{"compound": "Rh", "space_group": "Fm3̄m", "system": "Br bound to a monovacancy, Br next to 12 Rh", "method": "RPBE on rescaled r2SCAN geometries", "remark": "not checked against measurements; the small cell strains the interstitial, raising its energy", "ZPE-uncorrected E_bind(Br_i–vacancy) with attraction taken as positive [eV]": 5.45, "Eb(Br–vacancy) for interstitial Br (positive = bound, incl. r²SCAN ZPE) [eV]": 5.49}
{"compound": "gas-phase dissociation Sn(hmds)2 → Sn(hmds) + hmds", "system": "hmds: bis(trimethylsilyl)amido", "method": "r2SCAN-D4//ωB97X-D3(BJ)", "remark": "not checked against measurements", "BDE(0 K) [eV]": 3.13}
{"compound": "tungstenite (WS₂)", "space_group": "P6₃/mmc", "system": "antimony-on-tungsten substitution (Sb_W)", "method": "r2SCAN+rVV10 with HSE06 band edges", "remark": "this method missed its lab check", "(0/-) CTL above the VBM [eV]": 0.34, "(0/-) CTL below the CBM [eV]": 1.24}
{"compound": "amorphous Si₃N₄ surface with 4.3 NH₂ nm⁻² and 4.3 NH nm⁻²", "system": "(dimethylamino)trimethylsilane adsorbed, 1.16 nm² cell", "method": "r2SCAN+rVV10", "remark": "one patch of a glass that a learned potential made; the slab has a lower form", "d(N_ads–H_surf), shortest [Å]": 2.12, "Bader net charge of the adsorbate [e]": 0.01}
{"compound": "oxygen vacancy (V_O) in low-density amorphous InGaZnO₄ (ρ = 4.75 g/cm³)", "system": "168-atom sample no. 5, Fermi level at the conduction band minimum, against ½O2", "method": "HSE06", "remark": "a learned potential made the glass; not checked against measurements", "formation energy of the most favorable site in the +2 charge state [eV]": 3.12, "formation energy of the most favorable site in the 0 charge state [eV]": 2.59}
{"compound": "N_O defect in a-In-Ga-Zn-O with a cation ratio of In:Ga:Zn = 4:2:3", "system": "at an O site originally bonded to Ga at 1.82 Å, Zn at 1.97 Å, Zn at 2.02 Å, In at 2.26 Å", "method": "DD-PBE0", "remark": "a learned potential made the glass; not checked against measurements, and a related check on crystals missed; one site in one model", "O vacancy filling energy relative to ½N₂ (q = 0 empty, q = -1 filled, EF at the CBM, negative if exothermic) [eV]": 0.10, "O vacancy filling energy relative to ½N₂ (q = +2 empty, q = -1 filled, EF at the CBM, negative if exothermic) [eV]": -0.13}
{"compound": "dissociative electron capture by gaseous CrOBr to give CrO⁻ and atomic bromine", "method": "ωB97M-V//ωB97X-D3(BJ)", "remark": "not checked against measurements; a ground state's spin is unsure", "thermochemical onset at 0 K [eV]": 2.48}
{"compound": "interstitial F in amorphous Ga-Zn oxide (Ga:Zn = 1:2)", "system": "at a site where it rests at charge -1 as a fluoride ion, with F bonded to Zn at 2.03 Å, Zn at 2.04 Å, Zn at 2.20 Å, Fermi level at the conduction band minimum, against ½F2", "method": "DD-PBE0", "remark": "a learned potential made the glass; not checked against measurements; one site in one model", "defect formation energy, q = -1 [eV]": -4.41}
{"compound": "aqueous [Ta(C₆H₄O₂)₂(OH)(H₂O)₂] complex", "system": "pentagonal bipyramidal, singlet, ligand bound by 4 phenolic O; ligand, in any protonation state: catecholate", "method": "ωB97M-V/SMD//B3LYP-D4 with 12 explicit outer waters", "total outer-water charge (IAO) [e]": 0.24}
{"compound": "ferroelectric orthorhombic ZrO₂", "system": "selenium-on-oxygen substitution (Se_O), on the 4a site with 3 Zr + 1 O neighbours at a mean 2.23 Å, with the pure elements as reservoirs", "method": "rev-vdW-DF2 with HSE06 band edges", "remark": "not checked against measurements", "defect formation enthalpy with the Fermi energy at midgap [eV]": 6.37, "thermodynamically stable charge state at EF = E_VBM + Eg/2 [e]": 0.00}
{"compound": "Sr-substituted polar orthorhombic ZrO₂ with Sr on 3.12% of cation sites and 1.56% of the O sites vacant to compensate it", "system": "(001) film at -1% biaxial strain, one quasi-random Zr31SrO63 cell, single domain, axis 1 the long one and 3 along the polarization as counted from fluorite", "method": "r2SCAN+rVV10", "clamped-ion e33 [C/m²]": 0.63, "e33 (internal-strain contribution) [C/m²]": -1.95, "clamped-ion elastic stiffness constant c33 [GPa]": 418}
{"compound": "the reaction Al(CH3)3* → Al(CH3)2* + CH3* on Al/Ni-terminated NiAl(110) precovered with 3.2 CH2CHCH2 per nm²", "system": "0.94 nm² cell", "method": "rev-vdW-DF2", "remark": "this method missed its lab check on clean surfaces' barriers; the saddle has no imaginary mode on a rigid slab; it binds differently on the clean surface", "TS energy shift, covered minus clean surface, gas-referenced [eV]": 0.48}